{"formula": "Fe3Cr on amorphous HfO2", "xc": "r2SCAN with HSE06 band edges", "remark": "a learned potential made the glass; doubtful", "ΦBp [eV]": 3.696}
{"formula": "La3Cd on amorphous HfO2", "xc": "r2SCAN with HSE06 band edges", "remark": "a learned potential made the glass; doubtful", "ΦBp [eV]": 4.616}
{"formula": "ZrO2 with a Zn3Ir metal gate", "xc": "r2SCAN with HSE06 band edges", "remark": "a learned potential made the glass; doubtful", "ΦBp [eV]": 4.021}
{"formula": "1L-PbI2 in contact with Hf (0001)", "xc": "r2SCAN+rVV10 with HSE06 band edges", "remark": "the sheet didn't stay whole; this method failed a lab check: a barrier's change between two contacts, against spectra", "ΦBp [eV]": 1.231}
{"formula": "AlSc on amorphous Al2O3", "xc": "r2SCAN with HSE06 band edges", "remark": "a learned potential made the glass; doubtful", "ΦBp [eV]": 4.838}
{"formula": "HfO2 with a Zr3Co metal gate", "xc": "r2SCAN with HSE06 band edges", "remark": "a learned potential made the glass; doubtful", "ΦBp [eV]": 4.361}
{"formula": "CoGe (100)/Bi12GeO20 (110)", "xc": "r2SCAN+rVV10 with HSE06 band edges", "remark": "this method failed a lab check: a barrier's change between two metals on one substrate", "ΦBp [eV]": 2.36}
{"formula": "Hf0.7Dy0.3O1.85 in contact with 4H-SiC", "xc": "r2SCAN with hybrid band edges", "remark": "a learned potential made the glass; 4f levels left out", "valence band offset (VBO, hole barrier) [eV]": 2.208}
{"formula": "Be0.6Ti0.4O1.4 in contact with 4H-SiC", "xc": "r2SCAN with hybrid band edges", "remark": "a learned potential made the glass", "valence band offset (VBO, hole barrier) [eV]": 2.292}
{"formula": "largely disordered Y3Ru on amorphous HfO2", "xc": "r2SCAN with HSE06 band edges", "remark": "a learned potential made the glass; doubtful", "ΦBp [eV]": 4.69}
{"formula": "B0.7Si0.3O1.65 in contact with GaN", "xc": "r2SCAN with hybrid band edges", "remark": "a learned potential made the glass", "valence band offset (VBO, hole barrier) [eV]": 2.548}
{"formula": "HfO2 with a crystalline RuTa metal gate, with 2 O/nm² at the interface", "xc": "r2SCAN with HSE06 band edges", "remark": "a learned potential made the glass; doubtful", "ΦBp [eV]": 3.779}